First-principles data

## O6SnSr2Zr [P4/m], -0.5% isotropic strain within the (110) plane
HSE06@PBE results
calculated band gap: 5.2 eV

## Mn4SeTe3 [P4mm], +1% biaxial strain in the (001) plane
GGA-PBE results
calculated smallest direct gap: 0.817 eV